Computed values

We ran r2SCAN+rVV10 on PuCuLi2Cl8 (P-1) and found that its atomic volume is 23 Å^3/atom.